DFT-PBEsol predicts that aluminium nitride (under +1.5% shear between [0001] and [1$\bar{1}$00]) has a calculated bandgap of 4.10 eV. In experiments on unstrained AlN (P63mc), the band gap is 6.23 eV (300 K).
MACE-MPA-0 (machine-learned potential) gives monoclinic monostrontium ruthenate in C2/m, monoclinic a lowest zone-centre optic mode frequency (negative when imaginary) of -143.4 1/cm.
DFT-PBE predicts that orthorhombic titanium trialuminide in Pmm2, orthorhombic has a calculated bandgap of 0.00 eV. Measurements on TiAl3 (phase not stated) find a band gap of 0 eV (metallic, no gap).
DFT-PBE gives orthorhombic PdPt$_{2}$Ni in Pmmm, orthorhombic a ΔE$_{f}$ of -0.04 eV/atom.
SevenNet-l3i5 (machine-learned potential) predicts that monoclinic LaLi$_{2}$GaO$_{4}$ in C2/m, monoclinic (external pressure of 10 GPa) has a mean atomic volume of 11.4 Å3/atom.
DFT (LDA) predicts that rhombohedral InAl$_{3}$Sb$_{4}$ in R3m, rhombohedral has a calculated bandgap of 0.80 eV.
PET-OMat-S (machine-learned potential) gives wurtzite MgO in P63mc (+1% biaxial strain in the (11-20) plane) a strain energy of 1.199 meV per atom and an average in-plane stress (tensile positive) of 1.643 GPa.
PET-OMat-S (machine-learned potential) predicts that Mn2Co4SiSb in R-3m has a mean atomic volume of 12.4 Å3/atom.
DFT (LDA) gives monoclinic Ta$_{3}$NbO$_{10}$ in Pm, monoclinic ((001) plane strained biaxially by +0.8%) a mean atomic volume of 13.6 Å3/atom.
DFT-PBEsol gives tetragonal AgTa$_{2}$Sb$_{3}$ in P$\bar{4}$m2, tetragonal a theoretical density of 11.36 g/cc, a nearest-neighbor distance averaged over all atoms of 2.826 angstrom, a unit-cell edge length a of 3.830 angstrom, a cell parameter along the c axis of 8.322 angstrom and a mean distance d$_{avg}$ of the 9 nearest atoms from the Ta site of 2.904 angstrom.
DFT (LDA) predicts that orthorhombic Mn$_{2}$FeCo in Pmmm, orthorhombic (biaxially strained by +1.5% in the (001) plane, cell otherwise fixed) has a Fermi-surface average of v$_{F}$ of 2.135 10⁵ m/s, a spin polarization near the Fermi level of 35.87 %, a maximum spin magnetic moment on a single atom of 2.221 Bohr magnetons, a strain energy of 8.164 meV per atom and an average in-plane stress (tensile positive) of 8.240 GPa.
DFT-PBE gives orthorhombic Al$_{3}$GaN$_{2}$As$_{2}$ in Fmm2, orthorhombic a first-shell Ga bond distance (max.) of 2.394 angstrom.